crystal  space group  case  theory  remark  result
surface reaction SiH3N(CH3)2* → N(CH3)2* + SiH3* over Si-terminated C54-phase TiSi2(111) pre-covered by 4.4 adsorbed CH3CH(CH3)O per square nanometre  -  surface cell area 1.36 nm²  rev-vdW-DF2  this method missed its lab check on clean surfaces' barriers; the layer has a lower arrangement that the search missed; the surface itself rearranges; counts from the reactant's rearranged layer; the top may be too high, as its layer is in a higher form than the reactant's; the search may have missed a lower arrangement of the layer; it binds differently on the clean surface; the clean surface's value is doubtful  energy of the transition state less that on the clean surface, both relative to the gas 3.37 eV
amorphous In-Ga-Zn oxide (In:Ga:Zn = 5:1:6)  -  In atom (with a share of the trapped electrons; neighbours O at 2.12, 2.24, 2.33 and 2.45 Å; nearest metal In at 2.99 Å; 2.13 Å from the defect) at an O vacancy holding one H (charge -1; as H on metal; the missing O was bonded to 4 In; nearest metals In at 1.5 Å, In at 2.1 Å, In at 2.2 Å, In at 2.5 Å and Zn at 3.7 Å)  r2SCAN  such values missed their lab check, which had only other elements; a learned potential made the glass; it may ionize in a larger cell; metals trap two of the electrons, and in HSE06 such forms are almost never as stable as charge +1  quadrupole coupling C_Q of ¹¹⁵In -335 MHz; field-gradient asymmetry η 0.08
extra Pt atom in OSG (SiCOH) in which one quarter of the bridges are CH2  -  EF − E_VBM = Eg/2  PBEsol on r²SCAN geometries  not checked against measurements; the glass is a bond-switching model  most stable charge state 0.00 e
Σ9(221)[1-10] STGB in CsCl-type RuAl with W substituted for Ru  -  number of solute atoms per unit GB area = 1.25 nm⁻²  r²SCAN + Landauer transport  this method missed its lab check on pure metals' clean boundaries; may not be converged  specific resistance added to the clean boundary's 0.313 fΩ m²; specific resistance 1.16 fΩ m²; mean electron reflection probability 61.6 %; Landauer conductance per area 0.5294 ×10¹⁵ S/m²
amorphous In2O3 (a-In2O3)  -  In atom (bonded to 5 O at 2.07 to 2.20 Å), melt-quench model no. 5, without defects  LAK on r²SCAN geometries  such values missed their lab check, which had only other elements; a learned potential made the glass  quadrupole coupling C_Q of ¹¹⁵In 182 MHz
AlP (F-43m) with a substitutional magnesium concentration of 1.5×10²¹ cm⁻³ (6.25% of the aluminum sublattice)  -  periodically repeated neutral dopants, lattice constants fixed at the undoped r2SCAN values, no SOC  r2SCAN  the same calculation in HSE06 missed its lab check  optical effective mass (undoped host with as many holes in rigid bands) 0.666 m_e; unscreened plasma energy (undoped host with as many holes in rigid bands) 1.77 eV
amorphous InGaZnO4 (cooled at 3 K/ps)  -  Ga atom (bonded to 4 O; 2.70 Å from the defect) at an O vacancy (charge +2; the missing O was bonded to 2 In and 2 Zn; nearest metals Zn at 2.1 Å, In at 2.2 Å, In at 2.3 Å, Zn at 2.5 Å and Ga at 2.7 Å)  r2SCAN  such values missed their lab check; a learned potential made the glass; includes a lasting rearrangement of the glass  quadrupole coupling C_Q of ⁷¹Ga 14.5 MHz; field-gradient asymmetry η 0.46
polar orthorhombic (Pca21) Hf0.5Zr0.5O2 with Mg on 6.25% of the cation sites and compensating vacancies on 3.12% of the O sites  -  (001) film at +2% biaxial strain, one quasi-random Hf15Zr15Mg2O62 cell, lowest unconstrained path found for polarization reversal in 32 formula units  HSE06 on r²SCAN+rVV10 geometries  not checked against measurements  switching barrier 17.5 meV per formula unit
bare θ-TaN(0001), ending in Ta  -  C atom (in C2H3O; bonded to 3 H and C) of reacted acetic acid (split into C2H3O (on Ta), O (on Ta) and H (on Ta)), coverage 1.12 × 10¹⁴ cm⁻²  RPBE ΔSCF on r²SCAN+rVV10 geometries  its lab check passed, but had no case like this; the surface is metastable, as it has a lower form; other products may be lower  core-level C 1s binding energy (from the Fermi level, calibrated to one measured line) 284.78 eV
(0001) surface of β-Si3N4 bearing 6.0 NH2 and 6.0 NH per square nanometer  -  band of the rock of NH2 bonded to Si (mixed with the bend of CH bonded to two C and Ru; 2 modes per cell) at the reacting site after the step N-H* + RuCp2 → N-Ru(C5H5)* + CpH, cell area 1.5 nm²  rev-vdW-DF2  not checked against measurements; the product may have lower forms  infrared intensity (per cell, field normal to the surface) 38 km/mol
VN  P-6m2  Ta migration by the vacancy mechanism, on V's site, paired with a vacancy of V  PBEsol on r²SCAN geometries  the same calculation in r2SCAN missed its lab check  activation energy of diffusion at a fixed vacancy concentration 2.61 eV
zinc blende ZnS  -  migration of the B interstitial, path: the lowest for long-range travel, charge +3  r2SCAN  a rival form or path lies close; not checked against measurements  migration barrier at a hydrostatic volume change of +1.5% 1.229 eV; migration barrier at +2% biaxial strain in the (001) plane in the most favourable orientation 1.223 eV; migration barrier at -1% strain under uniaxial stress along [110] in the most favourable orientation 1.134 eV; migration barrier at +1% strain under uniaxial stress along [110] in the most favourable orientation 1.162 eV
a-InGaO (In:Ga = 2:1)  -  O atom (bonded to 3 In and 1 Ga; 2.91 Å from the defect) at interstitial H (charge -1; as a hydroxyl; nearest metals Ga at 2.4 Å, In at 2.6 Å, Ga at 2.8 Å, In at 3.0 Å and In at 3.1 Å)  LAK on r²SCAN geometries  such values missed their lab check; a learned potential made the glass; metals trap two of the electrons, and in HSE06 such forms are almost never as stable as charge +1  quadrupole coupling C_Q of ¹⁷O 3.63 MHz
amorphous In-Ga oxide (In:Ga = 1:5)  -  hydroxyl's H at interstitial H (charge +1)  HSE06 on r²SCAN geometries  such values missed their lab check, which had only other elements; a learned potential made the glass; some sites include a lasting rearrangement of the glass  size of the quadrupole coupling C_Q of ²H (mean over 32 sites) 0.226 MHz; size of the quadrupole coupling C_Q of ²H (lowest of 32 sites) 0.116 MHz; size of the quadrupole coupling C_Q of ²H (highest of 32 sites) 0.292 MHz; scatter (1σ) of the size of the quadrupole coupling C_Q of ²H (over 32 sites) 0.049 MHz; size of the quadrupole coupling C_Q of ²H (mean over the 14 sites where its O is bonded to 2 Ga) 0.230 MHz; size of the quadrupole coupling C_Q of ²H (mean over the 5 sites where its O is bonded to 2 In and 1 Ga) 0.255 MHz
Si2H6* dissociation to SiH3SiH2* + H* on Cl/Rh(211) with 5.6 Cl atoms/nm²  -  surface cell area 1.07 nm²  harmonic transition-state theory on rev-vdW-DF2  this method missed its lab check on clean surfaces' barriers; a bond is so stretched that an adsorbate may be little more than its pieces; an adsorbed state may be short-lived; the saddle has no imaginary mode on a rigid slab; the saddle is mainly another motion than the bond's breaking  log10 of the backward rate constant in s⁻¹ (300 °C, per site at unit coverages) -6.1
interstitial B at the tetragonal MoSi2(110)/Ti(0001) coincidence interface  -  areal solute density 1/0.71 nm⁻², commensurate 4:9 surface cells, θ = 0.1°, ε(Ti) = 2.8%, 2.5%  RPBE  the same calculation in r2SCAN missed its lab check; an idealized interface, with no sites tried inside the Ti; a lower, rearranged form isn't counted; the conductor would break within itself first  Rice-Wang change in the work of separation per solute atom (negative if embrittling) (solute on the Ti fracture surface) -0.23 eV
clean (111) surface of iridium  -  surface Ir atom (bonded to 9 Ir, and to Cl and Nb of the adsorbate; 0.1 Å above the adsorbate-free surface's top heavy atom; one of 2 alike) beside intact adsorbed NbCl5, coverage 0.98 × 10¹⁴ cm⁻²  RPBE ΔSCF on r²SCAN+rVV10 geometries  its lab check passed, but had no case like this  core-level Ir 4f7/2 binding energy (from the Fermi level, calibrated to one measured line) 60.56 eV; core-level Ir 4f7/2 binding-energy shift (relative to the substrate's own line) -0.25 eV
OH on S's site in free-standing monolayer PdS2 (pentagonal)  -  -  dielectric-dependent range-separated hybrid r²SCAN  such values missed their lab check  transition level above valence band (+1/0) 0.53 eV; transition level below conduction band (+1/0) 2.23 eV; transition level relative to the vacuum level (+1/0) -6.00 eV; transition level above valence band (0/-1) 1.68 eV; transition level below conduction band (0/-1) 1.08 eV; transition level relative to the vacuum level (0/-1) -4.85 eV
monoclinic (P21/c) ZrO2 with V on 3.12% of the cation sites and N on 1.56% of the anion sites  -  stress-free, one quasi-random Zr31VO63N cell  PBEsol  -  mean static permittivity (at fixed strain) 21.2; lowest principal static permittivity (at fixed strain) 17.7; middle principal static permittivity (at fixed strain) 22.5; highest principal static permittivity (at fixed strain) 23.4
single H trapped at an O vacancy in amorphous In–Sc–O with an In:Sc cation ratio of 5:1  -  -  DD-PBE0  a learned potential made the glass; not checked against measurements; some of its traps are shallow in r2SCAN, and may ionise in a larger cell; leaves out sites that trap nothing; at some sites another trap is over 1 eV lower  standard deviation over sites of the transition level (+1/-1) 0.35 eV; standard deviation over sites of the transition level (+1/-1, after any downhill hop at each charge) 0.10 eV
amorphous phase of In-Ga-Zn-O with 4:1:1 cation stoichiometry  -  O atom (bonded to 2 In and 1 Zn; to 3 In and 1 Zn without the defect; 1.77 Å from the defect) at interstitial H (charge +1; as a hydroxyl; nearest metals Ga at 2.7 Å, In at 2.7 Å, In at 2.8 Å, In at 2.9 Å and In at 3.0 Å)  r2SCAN  not checked against measurements; a learned potential made the glass; includes a lasting rearrangement of the glass; without the cell's charged background, about 0.2 eV higher per unit of positive charge; with the core hole its sign may differ  initial-state O 1s binding-energy shift (relative to its element's mean in the defect-free film) 0.14 eV; initial-state O 1s binding-energy shift (relative to the same atom without the defect) -0.48 eV
tetragonal BaTiO3  P4mm  Sr on Ti's site, with the pure elements as reservoirs  r²SCAN with HSE06 band edges  the perfect host is probably unstable at 0 K; not checked against measurements  formation energy with Fermi level in mid gap 5.22 eV; most stable charge with Fermi level in mid gap -2 e
amorphous phase of In-Ga-Zn-O with 2:3:1 cation stoichiometry  -  O atom (bonded to 1 In, 1 Ga and 1 Zn at 1.86 to 2.06 Å), melt-quench model no. 5, without defects  LAK on r²SCAN geometries  such values missed their lab check; a learned potential made the glass  quadrupole coupling C_Q of ¹⁷O 4.29 MHz
wurtzite GaN  P63mc  Ag replacing Ga (Ag_Ga), charge 0, spin 1, about Cs symmetry, nucleus: Ga with 4 N at 1.92 to 1.95 Å, 3.85 Å from the atom with the most spin, mean of 2 alike  PBEsol on HSE06 geometries  the isotropic part lacks core polarization  isotropic ⁶⁹Ga hyperfine coupling a -5.91 MHz; axial ⁶⁹Ga hyperfine coupling b (A∥ = a + 2b) 1.45 MHz
gaseous Co(CO)(NO)(OH2)  -  name: aqua(carbonyl)(nitrosyl)cobalt  G0W0@ωB97X-D3(BJ)//ωB97X-D3(BJ)  not checked against measurements; spin-contaminated  binding energy of occupied level 13 (counted from the highest, with levels of like energy grouped) 16.2 eV; binding energy of occupied level 14 (counted from the highest, with levels of like energy grouped) 17.4 eV; binding energy of occupied level 15 (counted from the highest, with levels of like energy grouped) 18.6 eV; binding energy of occupied level 16 (counted from the highest, with levels of like energy grouped) 20.0 eV; binding energy of occupied level 17 (counted from the highest, with levels of like energy grouped) 20.9 eV; binding energy of occupied level 18 (counted from the highest, with levels of like energy grouped) 21.6 eV
α-quartz SiO2  P3221  Hf on Si's site next to Hf on Si's site, charge -1, spin 1/2, about C1 symmetry, nucleus: O with 1 Si at 1.59 Å and 1 Hf at 1.96 Å, 4.62 Å from the atom with the most spin  HSE06  -  isotropic ¹⁷O hyperfine coupling a -22.7 MHz; axial ¹⁷O hyperfine coupling b (A∥ = a + 2b) -3.21 MHz; quadrupole coupling eQVzz/h of ¹⁷O -2.85 MHz; field-gradient asymmetry η 0.18; net spin on the atom (in its Voronoi cell) 0.021 electrons; net s spin on the atom (in its PAW sphere) 0.002 electrons
zircon-type ZrSiO4  -  vacancy-P pair (V_O–P_Si), most stable configuration of each charge state  HSE06  not checked against measurements  relaxation volume (charge +1, Fermi level at the valence band top) -3.8 Å³; relaxation volume (charge +1, Fermi level at the conduction band bottom) 0.6 Å³; slope of the formation energy with tensile biaxial strain in the (001) plane (charge +1, Fermi level at the valence band top) 27 meV/%; slope of the formation energy with tensile strain under uniaxial stress along [100] (charge +1, Fermi level at the valence band top, minimum over orientations) 1 meV/%; slope of the formation energy with tensile strain under uniaxial stress along [100] (charge +1, Fermi level at the valence band top, maximum over orientations) 24 meV/%
monoclinic ZrO2  P21/c  interstitial O, net spin 0 μB at charge +2 and 1 μB at charge +1  DD-r²SCAN + one-dimensional multiphonon theory with HSE06 coupling  a lower electronic state was found; one charge is never the lowest (negative U); the carrier changes its orbital on the way; the host also self-traps holes; such values missed their lab check badly, and real capture can be far faster  direct multiphonon capture cross-section at 300 K (hole capture at charge +1) 6.8e-18 cm²
a-InZnO (In:Zn = 2:1)  -  In atom (neighbours O at 2.16, 2.23, 2.23, 2.27 and 2.31 Å; H at 1.86 Å; nearest metal Zn at 3.19 Å; 1.86 Å from the defect) at an O vacancy holding two H (charge +2; as one H on metal and a hydroxyl; the missing O was bonded to 2 In and 2 Zn; nearest metals Zn at 2.2 Å, In at 2.2 Å, Zn at 2.3 Å, In at 2.6 Å and In at 2.9 Å)  r²SCAN ΔSCF  not checked against measurements; a learned potential made the glass; includes a lasting rearrangement of the glass; without the cell's charged background, about 0.2 eV higher per unit of positive charge  core-level In 3d binding-energy shift (relative to its element's mean in the defect-free film) -0.15 eV
clean (110) surface of molybdenum  -  surface Mo atom (bonded to 10 Mo, and to N and Si of the adsorbate; 0.2 Å above the adsorbate-free surface's top heavy atom; one of 2 alike) beside reacted SiH2(NHtBu)2 (split into C8H21N2Si (on Mo) and H (on Mo)), coverage 0.65 × 10¹⁴ cm⁻²  PBEsol ΔSCF on r²SCAN+rVV10 geometries  its lab check passed, but had no case like this; other products may be lower  core-level Mo 3d5/2 binding energy (from the Fermi level, calibrated to one measured line) 227.83 eV; core-level Mo 3d5/2 binding-energy shift (relative to the substrate's own line) -0.07 eV
Ti:Hf0.5Zr0.5O2 in the non-polar Pbcn phase, 12.5% Ti on cation sites  -  coherent with the (001) plane of the polar phase at -2% biaxial strain, in its own most stable orientation, one SQS supercell (Hf14Zr14Ti4O64)  PBEsol  not checked against measurements  shortest edge of the pseudocubic cell 4.892 Å; middle edge of the pseudocubic cell 5.121 Å; longest edge of the pseudocubic cell 5.669 Å
free-standing (111) slab of polar orthorhombic (Pca21) HfO2 with 5 cation layers  -  polar along c, each face carrying 3 HCl per 45 Å² surface cell  r²SCAN+rVV10  not checked against measurements; sensitive to the arrangement of H; the k-mesh can miss a band edge  ionisation energy (polarization's positive face) 5.59 eV; electron affinity (polarization's positive face) 3.01 eV; calculated band gap (counting any surface states) 2.58 eV